{"formula": "In2AlS4 (indium aluminum sulfide)", "sg": "Fd-3m", "xc": "r²SCAN", "shear modulus [GPa]": 25, "Young's modulus [GPa]": 69}
{"formula": "low-temperature phase MnBi", "sg": "P63/mmc", "case": "(21-30) surface", "xc": "r²SCAN", "surface energy σ [J/m^2]": 0.71}
{"formula": "Zn2SiO4 (zinc orthosilicate)", "sg": "I-42d", "measured": "Zn2SiO4 (R-3): linear thermal expansion coefficient = 3.2 10⁻⁶/K (ceramic, 293 to 1273 K)", "xc": "r²SCAN", "orientationally averaged coefficient of linear thermal expansion αL at 300 K from fully quasiharmonic r²SCAN calculations [10⁻⁶/K]": 2.3, "fraction of the positive contribution to thermal expansion canceled by modes with negative Grüneisen parameters at 300 K (r2SCAN) [%]": 38}
{"formula": "BaGeF6 (barium fluorogermanate)", "sg": "R-3m", "case": "(11-20) facet", "xc": "r2SCAN+rVV10", "surface energy σ [J/m^2]": 0.42}
{"formula": "Ba2SiO3(CN2)", "sg": "P-62m", "xc": "PBE0", "heat of formation [eV/atom]": -2.11}
{"formula": "InGaO2", "sg": "I4/mcm", "xc": "HSE06+D3", "total magnetic moment per atom [μ_B/atom]": 0.00}
{"formula": "V2O5 (divanadium pentoxide)", "sg": "P4/n", "case": "temperature: 300", "measured": "V2O5 (Pmmn): thermal conductivity = 4.4 W/(m K) (298 K)", "xc": "Boltzmann equation in r2SCAN+rVV10", "direction-averaged lattice contribution to the thermal conductivity at 300 K from Boltzmann transport theory at the r2SCAN level [W m⁻¹ K⁻¹]": 3.85, "lattice thermal conductivity along the least conductive direction at 300 K (BTE, r2SCAN) [W m⁻¹ K⁻¹]": 1.76, "r2SCAN Boltzmann-transport lattice thermal conductivity anisotropy (highest/lowest direction) at 300 K": 2.78, "mean fractional phonon linewidth at T = 300 K from r²SCAN Boltzmann transport calculations [%]": 4.70, "off-diagonal fraction κOD/κL at 300 K (BTE, r2SCAN) [%]": 16.00}
{"formula": "ScSnBO5", "sg": "Cc", "case": "temperature: 300, grain: 20, mass of: Sn, mass: 47.9", "xc": "Boltzmann equation in PET-MAD, on a structure that the potential relaxed and DFT didn't, with Sn's mass set to 47.9", "average lattice thermal conductivity at 300 K for a grain size of 20 nm (BTE, machine-learning potential, atomic mass of one element changed) [W m⁻¹ K⁻¹]": 4.85}